1. lanthanum oxide (La2O3) [R-3c], (0001) surface, 7.7 Å slab: DFT-r2SCAN surface energy γ 1.1 J/m2